{"formula": "AgBa2", "case": "(100)-oriented film, about 12 Å thick, with zinc in place of the outermost silver", "xc": "HSE", "electronic density of states near the Fermi level (within about 0.2 eV) [states/eV per atom]": 0.977}
{"formula": "Ag4Sr", "sg": "I4/mmm, tetragonal", "case": "(100) face, 6.4 Å thick film", "xc": "r²SCAN", "remark": "doubtful", "electronic density of states near the Fermi level (within about 0.2 eV) [states/eV per atom]": 0.369}
{"formula": "In3ZrHf2", "case": "(010)-oriented film, t_film ≈ 13 Å, surface ∥ parent {110}_tet", "xc": "HSEsol+SOC", "electronic density of states near the Fermi level (within about 0.2 eV) [states/eV per atom]": 0.515}
{"formula": "Ti4C2SSe", "sg": "P-6m2", "xc": "GGA-PBEsol", "electronic density of states near the Fermi level (within about 0.2 eV) [states/eV per atom]": 0.266, "Hill shear modulus [GPa]": 138.4, "VRH Young's modulus [GPa]": 332.8, "elastic constant C11 [GPa]": 343.3, "elastic constant C12 [GPa]": 96.98, "elastic constant C13 [GPa]": 109.2}
{"formula": "Sc2RuPd", "sg": "P4/mmm", "xc": "rev-vdW-DF2", "electronic density of states near the Fermi level (within about 0.2 eV) [states/eV per atom]": 0.322, "average Fermi velocity [10⁵ m/s]": 4.847}
{"formula": "Ir5Pt", "sg": "Cmmm", "case": "(100) surface, 7.7 Å film", "xc": "GGA-PBEsol", "remark": "doubtful", "electronic density of states near the Fermi level (within about 0.2 eV) [states/eV per atom]": 1.371}
{"formula": "Pd2PtHf", "sg": "I4/mmm, tetragonal", "xc": "r2SCAN+D3(BJ)", "electronic density of states near the Fermi level (within about 0.2 eV) [states/eV per atom]": 0.350, "average Fermi velocity [10⁵ m/s]": 5.190}
{"formula": "Sc2W2C3", "sg": "C2/m", "case": "(001) surface, 15.5 Å film", "xc": "LDA", "electronic density of states near the Fermi level (within about 0.2 eV) [states/eV per atom]": 0.534}
{"formula": "L12 AgPd3", "case": "(111) face, 11.3 Å thick film", "xc": "HSE", "remark": "doubtful", "electronic density of states near the Fermi level (within about 0.2 eV) [states/eV per atom]": 0.721}
{"formula": "MgYAl", "sg": "P-62m", "case": "(10-10) surface, 19.0 Å film", "xc": "r²SCAN", "electronic density of states near the Fermi level (within about 0.2 eV) [states/eV per atom]": 0.545}
{"formula": "Sn2Ir2Mg", "sg": "P-3m1, trigonal", "case": "(10-10) face, 11.6 Å thick film", "xc": "TM", "electronic density of states near the Fermi level (within about 0.2 eV) [states/eV per atom]": 0.480}
{"formula": "Ta2CN", "sg": "Cmc21, orthorhombic", "xc": "GGA-PBEsol", "electronic density of states near the Fermi level (within about 0.2 eV) [states/eV per atom]": 0.507}
{"formula": "RhCa2", "sg": "I4/mcm, tetragonal", "xc": "GGA-PBEsol", "electronic density of states near the Fermi level (within about 0.2 eV) [states/eV per atom]": 0.577, "Hill shear modulus [GPa]": 22.54, "VRH Young's modulus [GPa]": 58.53, "elastic constant C11 [GPa]": 83.03, "elastic constant C12 [GPa]": 39.62, "elastic constant C13 [GPa]": 26.06}
{"formula": "rutile iridium oxide", "case": "(101) face, 7.7 Å thick film", "xc": "r²SCAN", "electronic density of states near the Fermi level (within about 0.2 eV) [states/eV per atom]": 0.508}
{"formula": "Cu4NiRh", "sg": "P4/mmm, tetragonal", "case": "(110) face, 3.6 Å thick film", "xc": "LDA", "remark": "doubtful", "electronic density of states near the Fermi level (within about 0.2 eV) [states/eV per atom]": 1.089}
{"formula": "Zn2Ni2NbTi", "case": "(10-10)-oriented film, about 15 Å thick, with platinum in place of the outermost nickel", "xc": "LDA", "electronic density of states near the Fermi level (within about 0.2 eV) [states/eV per atom]": 0.712}
{"formula": "ZnPt5Mn2", "sg": "Pbam, orthorhombic", "case": "(100) face, 10.9 Å thick film", "xc": "r²SCAN", "electronic density of states near the Fermi level (within about 0.2 eV) [states/eV per atom]": 0.544, "near-EF spin polarization [%]": -5.17, "maximum local spin moment [μB]": 4.348}
{"formula": "SnV7", "sg": "I4/mmm, tetragonal", "xc": "r2SCAN+SOC", "electronic density of states near the Fermi level (within about 0.2 eV) [states/eV per atom]": 1.168}
{"formula": "FeNi3", "sg": "P4/mmm, tetragonal", "xc": "GGA-PBEsol", "electronic density of states near the Fermi level (within about 0.2 eV) [states/eV per atom]": 1.203, "average Fermi velocity [10⁵ m/s]": 2.723, "near-EF spin polarization [%]": -65.79, "maximum local spin moment [μB]": 2.593, "observed": "FeNi3 (phase not stated): ordered moment 2.97 μB (for Fe, ordered alloy, order about 0.9 assumed, neutron diffraction)"}
{"formula": "NbTaC2", "sg": "P4/nmm, tetragonal", "case": "(100) face, 6.3 Å thick film", "xc": "r²SCAN", "electronic density of states near the Fermi level (within about 0.2 eV) [states/eV per atom]": 0.412}
{"formula": "Sr3Ir2Ga4", "sg": "C2/m", "xc": "HSE12s", "electronic density of states near the Fermi level (within about 0.2 eV) [states/eV per atom]": 0.495}
{"formula": "VNbB", "sg": "I4/mmm, tetragonal", "case": "(001) face, 19.5 Å thick film", "xc": "WC", "electronic density of states near the Fermi level (within about 0.2 eV) [states/eV per atom]": 0.707}
{"formula": "ZnMn2V", "sg": "P4/mmm, tetragonal", "case": "(110) face, 4.1 Å thick film", "xc": "r²SCAN", "remark": "doubtful", "electronic density of states near the Fermi level (within about 0.2 eV) [states/eV per atom]": 0.679, "near-EF spin polarization [%]": 4.78, "maximum local spin moment [μB]": 3.810}
{"formula": "Ga2Ta4C", "sg": "Pbam, orthorhombic", "case": "(100) face, 7.2 Å thick film", "xc": "GGA-PBEsol", "electronic density of states near the Fermi level (within about 0.2 eV) [states/eV per atom]": 0.667}